Simulation summary

| crystal | space group | theory | calculated band gap [eV] | observed |
|---|---|---|---|---|
| NaZnAs | P4/nmm | HSE06 | 1.28 | - |
| SrCuSb | P6$_{3}$/mmc | r²SCAN | 0.08 | - |
| NaCa$_{2}$CmTe$_{4}$ | I4/mmm | r²SCAN | 1.80 | - |
| TlMgBr$_{3}$ | Pnma | HSE06 | 3.30 | - |
| Ca$_{2}$Be$_{2}$ZrN$_{4}$ | R$\bar{3}$m | HSE06 | 1.88 | - |
| TlInGe$_{2}$Se$_{6}$ | P1 | HSE06 | 2.69 | TlInGe2Se6 (trigonal, R3): band gap 2.38 eV |
| K$_{6}$Co$_{4}$O$_{11}$ | C2/m | HSE06 | 3.01 | - |
| Cs$_{2}$P$_{4}$S$_{11}$ | P1 | HSE06 | 3.26 | - |